| Crystal | Symmetry | System | Theory | Shortest He-Ti distance [Å] | Distance of He from the nearest ideal Al site (a vacated one) [Å] |
|---|---|---|---|---|---|
| Ti2AlC | P63/mmc | He trapped at a vacancy of Al, He next to 3 Ti | r²SCAN | 2.24 | 1.01 |